First-principles data

- CdInTeSe (P4/mmm), +4.5% uniaxial strain along [110]: PBE+D4 electronic DOS in a window of about ±0.2 eV centered on the Fermi energy 0.241 states/eV per atom, average Fermi velocity 10.57 10⁵ m/s, strain energy 13.81 meV atom⁻¹, stress along the uniaxial loading direction (positive for tension) 3.382 GPa
- PtReS4 (P2/m): rev-vdW-DF2 electronic DOS in a window of about ±0.2 eV centered on the Fermi energy 0.551 states/eV per atom
- zinc germanium nitride (P-6m2): rev-vdW-DF2 electronic DOS in a window of about ±0.2 eV centered on the Fermi energy 0.359 states/eV per atom, average Fermi velocity 3.210 10⁵ m/s
- PtAu (P-6m2), +1% uniaxial strain along [0001], other dimensions held: DFT (PBEsol) electronic DOS in a window of about ±0.2 eV centered on the Fermi energy 0.510 states/eV per atom, average Fermi velocity 7.261 10⁵ m/s, strain energy 1.627 meV atom⁻¹, stress along the uniaxial loading direction (positive for tension) 2.951 GPa